DFT (PBEsol) gives a substitutional molybdenum impurity at the hafnium site (Mo_Hf) in Hf2AlGe4 (space group P-4m2) (1 in 8) a density of states within about 0.4 eV of the Fermi energy of 0.288 states/eV per atom.

DFT (r2SCAN) gives Ti5NbNi6Ag3 (space group Cmmm) (middle pair) a density of states within about 0.4 eV of the Fermi energy of 0.765 states/eV per atom.

hybrid DFT (HSE06) gives a substitutional rhenium impurity at the palladium site (Re_Pd) (site 1 of 2) in alpha-NbPd3 (1 in 27) a density of states within about 0.4 eV of the Fermi energy of 0.381 states/eV per atom.

hybrid DFT (HSE06) gives PdSn4 (space group C2/m) a density of states within about 0.4 eV of the Fermi energy of 0.399 states/eV per atom.

DFT (r2SCAN) predicts that Br substituting for Te in La4SbAs2Te (space group P2/m) (1 in 4) has a density of states within about 0.4 eV of the Fermi energy of 0.343 states/eV per atom.

r2SCAN+rVV10 predicts that Nb3WSeTe7 (space group Cm) has a density of states within about 0.4 eV of the Fermi energy of 0.590 states/eV per atom.

DFT (r2SCAN) predicts that a substitutional strontium impurity at the molybdenum site (Sr_Mo) in WC-type MoC (1 in 18) has a density of states within about 0.4 eV of the Fermi energy of 0.376 states/eV per atom.

BLYP gives HfWCr4 (space group F-43m) a density of states within about 0.4 eV of the Fermi energy of 1.111 states/eV per atom.

DFT (r2SCAN) gives a substitutional nickel impurity at the copper site (Ni_Cu) (next to 10 Cu and 2 Ir) in IrCu7 (space group Fm-3m) (1 in 28) a density of states within about 0.4 eV of the Fermi energy of 0.518 states/eV per atom.

BLYP predicts that a neutral As vacancy in AuGeAs2 (space group I-42d) (32-atom cell) has a density of states within about 0.4 eV of the Fermi energy of 0.430 states/eV per atom.

optPBE-vdW gives a neutral gallium-site vacancy (V_Ga) in BaPd3Ga2 (space group P6/mmm) (36-atom cell) a density of states within about 0.4 eV of the Fermi energy of 0.337 states/eV per atom.

optB88-vdW gives Ta3Co6AsP5 (space group P31c) (far pair) a density of states within about 0.4 eV of the Fermi energy of 0.601 states/eV per atom.

DFT (r2SCAN) gives a neutral gold-site vacancy (V_Au) (14-fold site) in CaAu6Ge2 (space group P4/mmm) (36-atom cell) a density of states within about 0.4 eV of the Fermi energy of 0.306 states/eV per atom.

DFT (PBEsol) predicts that a substitutional yttrium impurity at the tin site (Y_Sn) in A15 Mo3Sn (1 in 8) has a density of states within about 0.4 eV of the Fermi energy of 0.596 states/eV per atom.

HISS gives a substitutional vanadium impurity at the tungsten site (next to 4 Ti and 10 W) in Ti2W7 (space group P-3m1) (1 in 28) a density of states within about 0.4 eV of the Fermi energy of 0.587 states/eV per atom.

hybrid DFT (HSE06) gives a substitutional cadmium impurity at the indium site (Cd_In) in Mg2Y3In (space group P-3m1) (16.7% Cd) a density of states within about 0.4 eV of the Fermi energy of 0.650 states/eV per atom.